Computed values

According to GGA-PBE, AlCoCu2 in #164 has a near-Fermi-level density of states (DOS, window half-width ≈ 0.4 eV) of 0.689 states/eV per atom and a largest atomic spin magnetic moment of 1.710 μ_B.